Relaxed structures from a DFT study of these cases:
- tetrakis(tert-butoxo)hafnium adsorbed on Ru(0001), with a quarter layer of O in hcp hollows (2×2)
- the reaction Hf(OtBu)4 → Hf(OtBu)3* + OtBu* (Hf(OtBu)4 = tetrakis(tert-butoxo)hafnium) on Ru(0001), with a quarter layer of O in hcp hollows (2×2)
- the reaction Hf(OtBu)4 → C16H35HfO4* + H* (by C-H scission, on the surface's metal atoms; Hf(OtBu)4 = tetrakis(tert-butoxo)hafnium) on Ru(0001), with a quarter layer of O in hcp hollows (2×2)

They can include metastable forms and reference structures, such as a clean host or a free molecule. Learned potentials proposed many of the starting structures, and made any amorphous part.

A slab (C16H36HfO11Ru112), relaxed in r2SCAN+rVV10 with the first 56 atoms held:
176
Lattice="14.2712 0 0 -7.1356 12.3592 0 0 0 30" pbc="T T F"
Ru 4.077 0.588 6
Ru 11.213 0.588 6
Ru -0.51 1.471 6
Ru 6.626 1.471 6
Ru 2.039 2.354 6
Ru 9.174 2.354 6
Ru 4.587 3.237 6
Ru 11.723 3.237 6
Ru 0 4.12 6
Ru 7.136 4.12 6
Ru 2.548 5.003 6
Ru 9.684 5.003 6
Ru -2.039 5.885 6
Ru 5.097 5.885 6
Ru 0.51 6.768 6
Ru 7.645 6.768 6
Ru -4.077 7.651 6
Ru 3.058 7.651 6
Ru -1.529 8.534 6
Ru 5.607 8.534 6
Ru 1.019 9.416 6
Ru 8.155 9.416 6
Ru -3.568 10.299 6
Ru 3.568 10.299 6
Ru -1.019 11.182 6
Ru 6.116 11.182 6
Ru -5.606 12.065 6
Ru 1.529 12.065 6
Ru 5.606 0.294 8.126
Ru 12.742 0.294 8.126
Ru 1.019 1.177 8.126
Ru 8.155 1.177 8.126
Ru 3.568 2.06 8.126
Ru 10.703 2.06 8.126
Ru -1.019 2.943 8.126
Ru 6.116 2.943 8.126
Ru 1.529 3.826 8.126
Ru 8.665 3.826 8.126
Ru 4.077 4.708 8.126
Ru 11.213 4.708 8.126
Ru -0.51 5.591 8.126
Ru 6.626 5.591 8.126
Ru 2.039 6.474 8.126
Ru 9.174 6.474 8.126
Ru -2.548 7.357 8.126
Ru 4.587 7.357 8.126
Ru 0 8.24 8.126
Ru 7.136 8.24 8.126
Ru -4.587 9.122 8.126
Ru 2.548 9.122 8.126
Ru -2.039 10.005 8.126
Ru 5.097 10.005 8.126
Ru 0.51 10.888 8.126
Ru 7.645 10.888 8.126
Ru -4.077 11.771 8.126
Ru 3.058 11.771 8.126
Ru 4.082 0.591 10.212
Ru 9.174 2.352 10.22
Ru -0.006 4.125 10.219
Ru 5.089 5.893 10.249
Ru 3.072 7.625 10.242
Ru -4.067 7.651 10.224
Ru 0.996 9.404 10.227
Ru 3.597 10.303 10.208
Ru 6.108 11.18 10.245
Ru 1.508 12.086 10.244
Ru 11.223 0.61 10.272
Ru 6.626 1.444 10.279
Ru -0.537 1.478 10.274
Ru 2.051 2.371 10.275
Ru 4.553 3.238 10.273
Ru 11.729 3.209 10.273
Ru 7.153 4.137 10.268
Ru 2.546 4.986 10.278
Ru 9.656 5.006 10.27
Ru -2.02 5.903 10.272
Ru 7.649 6.746 10.253
Ru 0.49 6.773 10.275
Ru -1.516 8.508 10.28
Ru 5.577 8.538 10.287
Ru 8.169 9.429 10.264
Ru -3.58 10.306 10.281
Ru -1.017 11.203 10.262
Ru -5.589 12.049 10.274
Ru 2.521 9.155 12.23
Ru 1.013 1.178 12.275
Ru 6.105 2.938 12.27
Ru 11.214 4.699 12.27
Ru 2.026 6.504 12.291
Ru 7.13 8.261 12.304
Ru -4.613 9.216 12.345
Ru -2.003 10.004 12.3
Ru 0.558 10.937 12.316
Ru 7.756 10.89 12.347
Ru 3.009 11.711 12.277
Ru 5.714 0.279 12.363
Ru 12.706 0.396 12.359
Ru 8.091 1.148 12.366
Ru 10.78 2.04 12.372
Ru 3.535 2.143 12.374
Ru -1.088 2.87 12.371
Ru 1.608 3.808 12.367
Ru 8.641 3.889 12.372
Ru 4.002 4.626 12.362
Ru 6.686 5.572 12.354
Ru -0.534 5.659 12.354
Ru 9.131 6.423 12.357
Ru -2.488 7.321 12.353
Ru 4.543 7.458 12.443
Ru -0.007 8.191 12.429
Ru 5.047 9.935 12.417
Ru -4.129 11.708 12.367
O 4.095 0.579 13.499
O 9.179 2.339 13.526
O -0.012 4.117 13.509
H 8.166 5.29 13.521
O 5.074 5.816 13.488
O -4.091 7.687 13.502
O 6.154 11.261 13.48
O 2.097 10.492 13.74
H -2.347 9.533 14.217
O 4.573 8.702 14.311
C 7.089 8.552 14.413
H -1.805 6.972 14.488
O 0.275 8.518 14.616
H 7.642 9.477 14.612
H 7.723 7.734 14.771
H -1.088 10.698 14.877
H 2.919 4.55 15.041
Hf 2.355 8.773 15.046
C -1.706 9.825 15.089
C 5.784 8.569 15.211
H 1.101 12.072 15.193
H 3.704 12.121 15.296
H 5.796 6.413 15.417
C -1.685 7.352 15.511
C -0.86 8.63 15.52
H 5.781 10.694 15.599
H 0.576 5.248 15.654
H -2.448 10.096 15.844
O 2.453 7.046 15.919
H -2.684 7.532 15.911
H 4.31 5.095 15.984
C 5.669 7.3 16.031
C 3.274 4.776 16.051
H -1.204 6.561 16.077
C 5.749 9.76 16.153
C 1.1 12.132 16.283
O 2.445 10.096 16.438
C 3.571 12.252 16.373
H 4.706 7.256 16.531
H 8.223 0.829 16.559
H 10.561 0.957 16.565
H 3.227 3.855 16.637
C 0.949 5.322 16.677
C 2.382 5.84 16.682
H 0.183 11.682 16.662
H 6.454 7.315 16.791
H 4.854 9.734 16.776
H 6.623 9.714 16.806
C 2.353 11.471 16.86
H 4.479 11.935 16.882
C -0.374 8.856 16.951
H 0.911 4.327 17.125
H 0.099 9.824 17.076
H 0.345 8.086 17.233
H 0.297 5.973 17.259
H -1.226 8.791 17.631
C 2.81 6.148 18.116
H 3.861 6.434 18.17
C 2.301 11.458 18.383
H 2.209 6.967 18.518
H 2.665 5.27 18.748
H 1.423 10.913 18.733
H 9.39 0.117 18.775
H 3.192 10.971 18.784
